* HfZr2Se2Te4 in Cm, ultrathin sheet, 1L: HSE06+D3(BJ) (remark: doubtful: it includes the strain energy of another functional's geometry) E_f -1.0 eV atom⁻¹
* lead orthogermanate in Fddd: SevenNet-0 (machine-learned potential) E_f -1.4 eV atom⁻¹